First-principles data

Compound  Symmetry  Functional  Volume scaling exponent of the magnetic moment  Modulus of hydrostatic compression [GPa]
Ba5In2Ga  Pbam  r²SCAN  8.59  15.5